crystal	symmetry	method	computed band gap [eV]
Bi2STeCl2	P3m1	DFT-LDA	0.91